Computed values

NbSe₂Br₂ (C2/m, no. 12), +3.6% (001) biaxial strain by GW (G0W0@PBE) => calculated band gap Eg 1.23 eV
Zr₃TiS₈ (Amm2, no. 38), under 4.5 GPa pressure by HSE06 => calculated band gap Eg 1.26 eV
InGa₂AlO₆ (R3, no. 146), ε_[0001] = +3%, uniaxial by PBE => calculated band gap Eg 2.58 eV
Pb₂TiMnO₆ (P4/mmm, no. 123) by TPSS => calculated band gap Eg 0.00 eV
VTa₅C₆ (P3̄m1, no. 164), with the lattice vectors of ZrTa₅C₆ by PBE => calculated band gap Eg 0.00 eV
MoVC₂ (Pmma, no. 51), +1.5% (010) biaxial strain by vdW-DF-cx => calculated band gap Eg 0.00 eV
A15 Nb₃Pt, ε_[110] = +2%, uniaxial by PBE => calculated band gap Eg 0.00 eV [lab value: unstrained Nb3Pt (A15, Pm-3n): band gap 0 eV (a metal, no gap)]
berthierite (FeSb₂S₄) by LAK => calculated band gap Eg 0.81 eV
Cu₂Nb₄O₁₁ (C2/m, no. 12) by PBE0 => calculated band gap Eg 2.39 eV
HfWO5 (Pm), -0.75% biaxial strain in the (100) plane by PBEsol => calculated band gap Eg 0.57 eV
ZnO (P63/mmc) by PBE+D3(BJ) => calculated band gap Eg 0.74 eV [lab value: ZnO (P63mc): band gap 3.3 eV (298 K)]
Cd₂SeTe (Pmn2₁, no. 31), [001]–[100] shear strain: +4.5% by HSE06@PBE => calculated band gap Eg 1.00 eV